At the r2SCAN+U level, TlBa2FeO5 (space group Cmc21) shows an absolute local spin moment on Fe including SOC of 3.68 Bohr magnetons.
According to r2SCAN+U, K2NaUBr8 (space group P2/m) has an absolute local spin moment on U including SOC of 1.14 Bohr magnetons and a total spin moment (SOC included) of 0.94 μB per formula unit.
At the DFT-r2SCAN level, Ba3ZnOs2O9 (space group P6_3/mmc) shows an absolute local spin moment on Os including SOC of 1.03 Bohr magnetons.
According to DFT-r2SCAN, CeCuTeS (space group P2_1/c) has an absolute local spin moment on Ce including SOC of 0.98 Bohr magnetons and a total spin moment (SOC included) of 0.99 μB per formula unit.
According to DFT-r2SCAN, ZrMnSb2 (space group P-3m1) has an absolute local spin moment on Zr including SOC of 0.16 Bohr magnetons, an absolute local spin moment on Mn including SOC of 4.02 Bohr magnetons and a total spin moment (SOC included) of 4.22 μB per formula unit.
According to r2SCAN+U+rVV10, HgFe2Br6Cl2 (space group P-3) has an absolute local spin moment on Fe including SOC of 3.79 Bohr magnetons and an absolute local spin moment on Cl including SOC of 0.20 Bohr magnetons.
At the r2SCAN+U+rVV10 level, copper(II) hexafluoroantimonate (CuSb2F12) (space group P-1) shows an absolute local spin moment on Cu including SOC of 0.83 Bohr magnetons.
At the r2SCAN+U+rVV10 level, CsTlCoBr4 (space group P2_1/m) shows an absolute local spin moment on Co including SOC of 2.58 Bohr magnetons.